First-principles data

Cl-covered pseudomorphic Si₀.₇₅Ge₀.₂₅(001)-2×1 with the in-plane lattice of Si, film strain −1.0%, reaction H(g) + Cl* → HCl(g) (abstraction by a radical) at a surface Si atom, 2.36 nm² cell by HSE06-D3(BJ)//r2SCAN+rVV10 (remark: not checked against measurements; one random arrangement of the alloy) -> E_ads before reaction (negative = bound) -0.02 eV, E(separated products) − E(separated reactants) -0.32 eV, energy of the adsorbed products relative to the separated reactants, before desorption -0.62 eV, energy of desorption of the gaseous product 0.30 eV
molybdenum (Mo) [Im3̄m, no. 229], vacancy-mediated migration of Cu, on Mo's site, paired with a vacancy of Mo by DFT (r2SCAN) -> QTAIM charge of Cu in the ground-state configuration -0.37 e, magnetic moment of Cu in the lowest-energy state 0.0 Bohr magnetons, relaxation volume Ω_rel of the lowest-energy state -9.2 Å^3, shortest Cu-Mo distance in the lowest-energy state 2.71 Å
RP Sr₃Ti₂O₇, (001) film clamped to the lattice of SrVO3, space group Ccce by r2SCAN+rVV10 (remark: not checked against measurements) -> effective number of nearest neighbors around Ti 5.9, largest titanium shift from the ideal position 0.03 Å, largest oxygen shift from the ideal position 0.09 Å
alpha-quartz SiO2 [P3221], Hf on Si's site, charge 0, atom: O with 1 Si at 1.61 Å and 1 Hf at 1.92 Å, 1.9 Å from the defect by HSE06 ΔSCF on r2SCAN geometries (remark: such values missed their lab check; r2SCAN's shift here is over 25% off that measured for like bonds) -> O 1s XPS chemical shift relative to the defect-free host -0.93 eV
gas-phase reaction TiCp(OMe)3 + SiH4 → TiCpH(OMe)2 + SiH3(OMe) by transition-state theory on r2SCAN-D4//PBE0-D3(BJ) (remark: not checked against measurements; the saddle lies below the separated products) -> log10 of the rate per molecule in s⁻¹ at a co-reactant partial pressure of 100 Pa and 200 °C -4.2, log10 of the rate per molecule in s⁻¹ at a co-reactant partial pressure of 100 Pa and 300 °C -3.2, log10 of the rate per molecule in s⁻¹ at a co-reactant partial pressure of 100 Pa and 400 °C -2.5
isolated neutral Y–Cd atom pair, lowest electronic state found, spin-unrestricted by scalar-relativistic r2SCAN (remark: spin-contaminated, so the true ground state's may differ) -> Nα − Nβ at R = 2.8 Å 1, Nα − Nβ at R = 3 Å 1
IGZO (InGaZnO₄) [P2/m, no. 10], Li(Zn)-Sn(In) complex, with its cations ordered, in its lowest form at each charge by HSEsol (remark: the pair may not be bound; the supercell may bias an open shell's anisotropy; not checked against measurements) -> lowest principal value of the elastic dipole tensor for q = +2, EF = E_VBM (positive = expansive) -3.9 eV, intermediate principal value of the force dipole tensor (elastic dipole, positive for dilation of the crystal) in the +2 charge state, EF at the valence band top 0.3 eV, maximum eigenvalue of the elastic dipole tensor Pij for q = +2 and EF = E_VBM (positive = expansive) 9.8 eV
the reaction HCHO* → CH2* + O* on Si-terminated ZrSi2(021) (axes c < a < b) by optB88-vdW//rev-vdW-DF2 (remark: not checked against measurements) -> ΔrE for separately adsorbed species -1.50 eV
the reaction COOH* → COH* + O* on Cu(111) by harmonic transition-state theory on r2SCAN+rVV10//rev-vdW-DF2 (remark: the same calculation in rev-vdW-DF2 missed its lab check on barriers; probably too high; only an estimate, as no saddle converged) -> log10 of the forward rate coefficient in s⁻¹ at 200 °C -6.6, log10 of the forward rate coefficient in s⁻¹ at 300 °C -3.0, log10 of the forward rate coefficient in s⁻¹ at 400 °C -0.4, common logarithm of the rate constant of the back reaction in s⁻¹ per site, at 300 °C and unit coverages 7.7
bare, unpassivated amorphous Al₂O₃, F atom (bonded to H, and to Al of the surface; donating an H bond to O) of intact adsorbed HF, coverage 0.90 per nm² by r2SCAN ΔSCF on r2SCAN+rVV10 geometries (remark: not checked against measurements; one small patch, and a learned potential made the glass; at best metastable, as a reacted form is lower) -> F 1s BE shift (reference: F attached to H in HF vapor) -1.73 eV, initial-state contribution to the F 1s core-level shift relative to F bonded to H in gas-phase HF 0.83 eV, final-state contribution to the F 1s core-level shift relative to F bonded to H in gas-phase HF -2.56 eV
hydroxylated hexagonal La₂O₃(0001) with a surface OH concentration of 10.0 × 10¹⁴ cm⁻², surface O atom (bonded to 2 La, and to Zr of the adsorbate; level with the adsorbate-free surface's top heavy atom) beside the adsorbed product of the step O-H* + ZrCp(NMe2)3 → O-Zr(C5H5)(NMe2)2* + HNMe2, coverage 0.83 per nm² by HSE06 ΔSCF on r2SCAN+rVV10 geometries (remark: its lab check passed, but had no case like this; one of several forms of this termination; the surface is metastable, as it has a lower form; the substrate's O line converged slowly; the product may have lower forms; a little less sure, as it converged slowly) -> O 1s CLS relative to the substrate component 0.62 eV
gas-phase dissociation GeH(NMe2)⁻ → Ge(NMe2) + H⁻ by ωB97M-V//ωB97X-D3(BJ) (remark: not checked against measurements) -> D(0 K) 2.40 eV
SiH₃SiH₂SiH₂ on Ru/Si-terminated RuSi(110) (CsCl prototype) by RPBE//rev-vdW-DF2 (remark: the same calculation in rev-vdW-DF2 missed its lab check; an adsorbate has partly split) -> formation energy w.r.t. SiH₄(g) + H₂(g) -1.91 eV
gaseous Ru(CO)4(SMe2), name: tetracarbonyl(dimethyl sulfide)ruthenium by r2SCAN-D4//ωB97X-D3(BJ) (remark: not checked against measurements) -> vertical IP 7.80 eV, first adiabatic ionization energy 6.94 eV, adiabatic electron affinity EA_ad (anion fragments into a weakly bound complex) 1.20 eV, vertical photodetachment energy of the anion (loosely associated fragments) 3.06 eV
Mo(110)/amorphous Al₂O₃/Mo(110) with an excess of 6.2 O atoms nm⁻², Al atom (bonded to 6 O at 1.87 to 2.09 Å; bonded to the added O; 3.3 Å into the amorphous Al2O3 from the electrode's outer plane) at interstitial O (3.5 Å into the amorphous Al2O3 from the electrode's outer plane) in a stack by LAK ΔSCF on r2SCAN geometries (remark: atoms' shifts narrowly missed their lab check; one small model of the interface; the stack has a lower, rebuilt form; includes a wider rearrangement of the stack; the oxide's binding energies are probably too high) -> Al 2p core-electron binding energy (CEBE) from the Fermi level, with one-line calibration to experiment 75.24 eV
free-standing (111) slab of polar orthorhombic (Pca21) ZrO₂ with 2 cation layers, polar axis c, with 1 × (OH⁻ added on the positive face and H⁺ added on the negative face) per 46 Å² cell by r2SCAN+rVV10 (remark: not checked against measurements; sensitive to the arrangement of H; the k-mesh can miss a band edge) -> electron affinity of the P+ face measured from the bulk EC 2.50 eV, electron affinity from the bulk CBM at the negative polar surface 2.18 eV
In-Ga-Zn oxide (amorphous, 4:1:1 metal atomic ratio), O vacancy holding one H (charge 0; as H on metal; the missing O was bonded to 2 In, 1 Ga and 1 Zn; nearest metals Zn at 2.0 Å, In at 2.3 Å, In at 2.3 Å, Ga at 2.3 Å and Ga at 3.3 Å) by DFT (r2SCAN) (remark: not checked against measurements; a learned potential made the glass; it may ionize in a larger cell; this form is never the stable one in HSE06) -> overall ESR hyperfine broadening from In, Ga and H nuclei (standard deviation σ) 114.6 mT, second-moment width √M2 of the full In, Ga and H ESR hyperfine envelope omitting the nucleus with the largest share of M2 47.5 mT, spin PR (fraction of the ~170-atom supercell) 0.071
pseudomorphic Pd on Hf(0001) by rev-vdW-DF2 (remark: the same calculation in r2SCAN+rVV10 missed its lab check on wetting) -> energy cost per film atom of growing monolayer 1 from strain-free bulk metal (negative when wetting is favoured) -1.18 eV, layer-resolved formation energy per atom, ML 2, relative to unstrained bulk metal 0.66 eV, layer-resolved formation energy per atom, ML 3, relative to unstrained bulk metal 0.30 eV, change in surface energy on adding the first monolayer, relative to the bulk metal -2.15 J m⁻², adsorption energy per atom of the first monolayer, free-atom reference (positive = exothermic) 5.20 eV, E_buried − E_overlayer per film atom, for the first monolayer under the top substrate layer 0.58 eV
amorphous MoO3 with 4.1 OH per nm² (a model of molybdenum's native oxide), reaction O-H* + hexyne → O-(hexyne·H)* (hexyne = 3-hexyne), 1.46 nm² cell by r2SCAN+rVV10 (remark: not checked against measurements; a structure isn't fully relaxed; one patch of a glass that a learned potential made) -> E(adsorbed products) − E(separated reactants), with the surface annealed -1.80 eV
decomposition of chemisorbed or physisorbed AlBr₂Cl to surface-bound AlBrCl and Br on Al/Sc-terminated Al₃Sc(111) by harmonic transition-state theory on RPBE//rev-vdW-DF2 -> log10 of the forward rate coefficient in s⁻¹ at 200 °C 10.8, log10 of the forward rate coefficient in s⁻¹ at 300 °C 11.1, log10 of the forward rate coefficient in s⁻¹ at 400 °C 11.3, common logarithm of the rate constant of the back reaction in s⁻¹ per site, at 300 °C and unit coverages 9.0, log10 of the reaction probability per gas-surface collision at 300 °C 0.0
amorphous In-Ga-Zn oxide (In:Ga:Zn = 1:1:2), Zn atom (bonded to 4 O; 3.63 Å from the defect) at interstitial H (charge -1; as a hydroxyl; nearest metals Ga at 2.5 Å, Zn at 2.8 Å, In at 2.9 Å, Ga at 3.0 Å and Zn at 3.3 Å) by HSE06 on r2SCAN geometries (remark: such values missed their lab check; a learned potential made the glass; metals trap two of the electrons, and in HSE06 such forms are almost never as stable as charge +1; includes a lasting rearrangement of the glass) -> C_Q(⁶⁷Zn) 27.1 MHz
monoclinic hafnium oxide [P2₁/c, no. 14], point defect Pd(Hf), net spin 0 μB at charge 0 and 1 μB at charge -1 by HSE06 + one-dimensional multiphonon theory (remark: from an extrapolated curve; such values missed their lab check badly, and real capture can be far faster) -> electron trapping cross-section at 300 K, direct multiphonon mechanism, trap charge 0 before capture 1.1e-23 cm², electron trapping cross-section at 150 K, direct multiphonon mechanism, trap charge 0 before capture 1.2e-24 cm², electron trapping cross-section at 450 K, direct multiphonon mechanism, trap charge 0 before capture 1.5e-22 cm², nonradiative electron capture coefficient at 300 K, direct multiphonon emission, for a center initially in charge state 0 1e-16 cm³/s, apparent activation energy for thermally activated electron capture, from σn(T) near 300 K, capture at charge 0 0.14 eV
antipolar o-Hf₀.₅Zr₀.₅O₂ (Pbca) with 6.25% of cation sites occupied by Gd and 6.25% by Ta, stress-free, one quasi-random Hf14Zr14Gd2Ta2O64 cell by DFT (r2SCAN) (remark: not checked against measurements; 4f levels left out) -> calculated energy band gap (counting any defect levels) 4.17 eV
gas-phase dissociative ionization e⁻ + SbEtCl2 → SbCl2⁺ + C2H5 + 2 e⁻ by r2SCAN-D4//ωB97X-D3(BJ) (remark: not checked against measurements) -> reaction threshold energy from thermochemistry at 0 K 10.50 eV